Computed values

kesterite Ag2ZnGeS4 was studied in r2SCAN, where its lattice thermal conductivity along the most conductive direction at 300 K (BTE, r2SCAN) equals 0.77 W m⁻¹ K⁻¹.
Ta3Mo5 [Immm] was studied in r2SCAN, where its D_calc equals 12.91 g/cm3, its formation energy with respect to competing phases equals 3 meV atom⁻¹ and its electronic density of states at the Fermi level N(E_F) equals 0.43 per eV per atom.
ZnAlPS [R3m] was studied in r2SCAN, where its formation energy equals -0.87 eV atom⁻¹.
Sr3ScCrO6 [R-3c] was studied in Boltzmann equation in r²SCAN+U, where its κ_C/(κ_P + κ_C) at T = 300 K (r2SCAN+U phonon BTE) equals 11.23 % and its average phonon linewidth-to-frequency ratio at 300 K from the Boltzmann transport equation with r2SCAN+U equals 1.48 %.
Within r2SCAN, the HfMn3 (01-11) surface [P3m1] is found to have a specific surface energy of 2.09 J/m².
Within r2SCAN, V2Si2O7 [P-1] is found to have a formation energy of -2.80 eV atom⁻¹.
Ca3Ni8Pt [R-3m] was studied in PBEsol, where its formation energy equals -0.26 eV atom⁻¹.
Within r2SCAN, LuRu2P2 [I4/mmm] is found to have a formation energy of -1.08 eV atom⁻¹.
The (100) surface of BiMnO(AsO4) [P-1] was studied in r²SCAN+U, where its specific surface energy equals 0.48 J/m².
Within G₀W₀@r²SCAN, MoPd2 [Immm] is found to have a τ_e at 2 eV (G₀W₀) of 4.0 fs, a hot-electron inelastic mean free path at 2 eV calculated with G0W0 of 2.2 nm, a hot-electron inelastic mean free path at 5 eV calculated with G0W0 of 1.6 nm, a G0W0 hole lifetime at 2 eV of 8.4 fs and an inelastic mean free path (IMFP) of 2 eV holes from G₀W₀ of 2.3 nm.
the Pt5Ge (011) surface [C2/m] was studied in r2SCAN, where its specific surface energy equals 1.57 J/m².
Within r2SCAN, double perovskite Sr2InOsO6 is found to have a degree of cancellation of the positive thermal expansivity contribution by negative-γ phonon modes at T = 300 K (r2SCAN meta-GGA) of 1 % and an orientationally averaged coefficient of linear thermal expansion α_L at 300 K from fully quasiharmonic r²SCAN calculations of 8.0 ×10⁻⁶ K⁻¹.
NdHfSbO6 [P312] was studied in r2SCAN (remark: 4f levels left out), where its computed band gap equals 4.10 eV.
Within the Boltzmann equation for a metal (on r²SCAN's electron-phonon coupling, with PBEsol's spin-orbit correction), ScHfGe4 [Amm2] is found to have an electron λ_mfp (300 K, r2SCAN, any SOC correction applied) of 10.5 nm, a ρ_ph(300 K) of 19.42 micro-ohm cm, a 300 K resistivity of 8-nm-wide square nanowires from r2SCAN, corrected for spin-orbit interaction where applicable of 31.1 micro-ohm cm, an electron transport relaxation time τ_tr at 300 K (Drude model, r2SCAN, incl. any SOC correction) of 13.0 fs, a resistivity anisotropy ρ_max/ρ_min (r2SCAN, with any spin-orbit correction) of 3.09 and a phonon-limited resistivity at 300 K along the most conductive direction (r2SCAN, with any spin-orbit correction) of 14.06 micro-ohm cm.
Within ensemble Monte Carlo (on r²SCAN's valleys corrected by HSE06), BaCd2O3 [Imm2] is found to have a maximum electron drift velocity of 1.95 10⁷ cm/s, an E-field to attain 90% of max. electron velocity of 220 kV/cm, a Monte Carlo electron mobility along the field of 140 cm² V⁻¹ s⁻¹, an average electron energy at 300 kV/cm of 0.598 eV, an electron ⟨v⟩ over the first 50 nm travelled at F = 300 kV/cm of 2.08 10⁷ cm/s and an electron drift velocity at 300 kV/cm of 1.94 10⁷ cm/s.
Within an independent-particle absorption spectrum (r²SCAN, shifted to HSE06's gap), ordered ZnTe0.875S0.125 [F-43m] is found to have an absorption onset (α = 1 μm⁻¹) of 1.77 eV, a long-wavelength birefringence in the independent-particle approximation of 0.000, a polarization anisotropy of the absorption onset of 0.00 eV, an independent-particle refractive index in the long-wavelength limit of 2.68, an ε_∞ (IPA) of 7.18 and a photovoltaic efficiency limit for an absorber thickness of 100 nm of 8.5 %.